RbGaH4 (space group I41/amd); r²SCAN; phonon frequency ω of the strongest Raman-active mode with 1500 < ω < 3000 cm⁻¹: 1877 1/cm; differential Raman cross-section per unit volume of the most intense peak between 1500 and 3000 cm⁻¹: 427.6 10⁻⁹ per cm and steradian; Raman efficiency summed over all non-longitudinal modes between 1500 and 3000 cm⁻¹: 653.7 10⁻⁹ per cm and steradian; Raman area ratio A_peak/A_total (strongest peak within 1500–3000 cm⁻¹ over full spectrum): 51 %